## cubic La₂CoH₆ (Fm-3m)
r2SCAN meta-GGA results
net magnetic moment μ: 0.00 μB/atom

## tetragonal ScIr₂B₂ (I4/mmm)
r2SCAN meta-GGA results
net magnetic moment μ: 0.00 μB/atom